| Compound | Space group | Method | ΔE_f [eV/atom] |
|---|---|---|---|
| In6MoO12 | R-3 | PBEsol | -1.73 |